When the (F_{O} + P_{Si}) complex in α-quartz SiO2 [P3_221] (charge -1, spin 1/2, about C1 symmetry, nucleus: O with 1 Si at 1.60 Å and 1 P at 1.74 Å, 1.74 Å from the atom with the most spin) is calculated with DFT-HSE06 (remark: this charge is never the stable one), the p-orbital spin population in the atom's PAW sphere is 0.083 electrons.